Crystal, Space group, Theory, Result
LiPuN2 (lithium plutonium nitride), No. 141, r²SCAN, first-neighbor distance r(Li–N) 2.20 Å; first-neighbor distance r(Pu–N) 2.20 Å
La2ScTaO7 (lanthanum scandium tantalum oxide), No. 74, r²SCAN shifted to the HSE06 gap, n_a(589 nm) 2.11; refractive index for 589 nm light polarised parallel to the b-axis 2.07; refractive index n_c at 589 nm 2.10
intermetallic Pd3PtCu12, No. 123, r²SCAN, imaginary part of the interband dielectric function at 0.5 eV 11; imaginary part of the interband dielectric function at 0.75 eV 9.7; imaginary part of the interband dielectric function at 1 eV 18; imaginary part of the interband dielectric function at 1.25 eV 26; imaginary part of the interband dielectric function at 1.5 eV 24; imaginary part of the interband dielectric function at 2 eV 16
LaCuP (lanthanum copper phosphide), No. 187, r²SCAN, La 5d projected DOS at the Fermi level (states/eV per La atom) 1.34; La 4f projected DOS at the Fermi level (states/eV per La atom) 0.085; Cu 3d projected DOS at the Fermi level (states/eV per Cu atom) 0.095; P 3p projected DOS at the Fermi level (states/eV per P atom) 0.13
intermetallic Pd3Ag2, No. 166, r²SCAN, magnetization M 0.1 Bohr magnetons per atom
W3Al2GeSi3, No. 5, r²SCAN, total DOS at the Fermi energy calculated with SOC 0.39 per eV per atom
Hf5Co4In, P4/mmm, r²SCAN, magnetization M 0.0 Bohr magnetons per atom
NiIr3Ge4 (nickel iridium germanide), No. 6, r²SCAN, real permittivity ε′ at 633 nm 7.2; imaginary part of the dielectric constant at a wavelength of 633 nm 16
intermetallic PdAuZnAl, No. 216, r²SCAN, 3p orbital population per Al atom (occupied states) 2.7; normalized first moment of the occupied Al 3p projected density of states about E_F -4.21 eV
Ba3VBS7, No. 62, r²SCAN+rVV10, occupied S 3p band centre relative to the VBM -2.06 eV
LiMo3O8 (lithium molybdenum oxide), No. 12, r²SCAN+U, ΔE_hull 30 meV per atom; density ρ 4.26 g/cm^3
intermetallic Au3Sn2Bi, No. 11, r²SCAN, principal component of the electric field gradient at the bismuth site -6.19 ×10²¹ V/m²; electric field gradient asymmetry η at the bismuth nucleus 0.56; absolute value of the nuclear quadrupole coupling constant of bismuth 63.2 MHz; maximum bismuth nuclear quadrupole resonance (NQR) frequency 10.3 MHz
CsKPtS2 (cesium potassium platinum sulfide), No. 44, r²SCAN+rVV10, electron effective mass along a 0.51 m_e; m_e* along b 1.2 m_e; electron effective mass along c 7.6 m_e
CaNiIrSi2 (calcium nickel iridium silicide), No. 119, r²SCAN, avg. Bader charge (Ca) 1.39 e; avg. Bader charge (Ni) -0.27 e; avg. Bader charge (Ir) -1.99 e; avg. Bader charge (Si) 0.43 e
CrCoAs (chromium cobalt arsenide), No. 62, r²SCAN, elastic shear modulus 68.9 GPa; E-modulus 175 GPa; Poisson's coefficient ν 0.27; density ρ 7.73 g/cm^3; bulk modulus 128 GPa; universal anisotropy 0.14
KCN4HO5, No. 9, r²SCAN + SOC, spin-orbit-induced spin splitting in the valence band 0.00 meV; spin-orbit-induced spin splitting in the conduction band 0.00 meV